{"formula": "Ti2GeO2", "sg": "P1, no. 1", "xc": "r²SCAN", "remark": "the magnetic order is undecided", "total magnetic moment per atom [Bohr magnetons per atom]": 0.01}
{"formula": "FeRu2B", "sg": "P63/mmc, no. 194", "case": "(0001) face", "xc": "r²SCAN", "surface energy [J/m^2]": 2.43}
{"formula": "B5C36N5", "sg": "P1, no. 1", "xc": "derived from diffusion Monte Carlo on cohesion (with LDA's fixed nodes) and from the RPA on formation and cohesion (on r2SCAN's orbitals)", "cohesive energy missed by the RPA [eV/atom]": 0.48}
{"formula": "La6Gd2O11", "sg": "P-3m1", "xc": "r²SCAN", "E(lowest collinear) − E(spin spiral) [meV per magnetic atom]": 0.0, "proportion of the spin-twist energy penalty cancelled by competing interactions [%]": 20, "angle away from parallel or antiparallel alignment for the spiral's nearest rotating spins [°]": 0.00, "magnitude of the spin-spiral wave vector q [° per nm]": 0}
{"formula": "2H-tungsten ditelluride", "xc": "r2SCAN+rVV10", "formation energy [eV/atom]": -0.08, "measured": "WTe2 (Pmn21): formation enthalpy = -38 kJ/mol (single crystal, 298.15 K, fluorine combustion calorimetry)"}
{"formula": "thorium ditelluride", "sg": "Pnma, no. 62", "xc": "GGA-PBEsol", "total magnetic moment per atom [Bohr magnetons per atom]": 0.00}
{"formula": "Hf2Mn3Co", "sg": "R-3m", "xc": "r²SCAN", "remark": "the magnetic order is undecided", "highest magnetic moment on any atom [μ_B]": 3.03, "magnetization [T]": 1.01, "absolute value of the spin polarization at E_F [%]": 21, "magnetic energy difference ΔE = E_other − E_FM (lowest-energy other order) [meV per magnetic atom]": 1}
{"formula": "Sc3GaO4", "sg": "P21/m, no. 11", "xc": "r²SCAN", "total magnetic moment per atom [Bohr magnetons per atom]": 0.00}